DFT results

Formula  Space group  Functional  n(0)  ion-clamped dielectric constant  Refractive index at 589 nm  Zero-frequency electronic birefringence Δn(0)  Birefringence (λ = 589 nm)  Reciprocal dispersive power
ULiNaCl₆  P3̄1c, No. 163  r2SCAN+U shifted to the HSE06 gap  1.72  2.97  1.75  0.024  0.027  35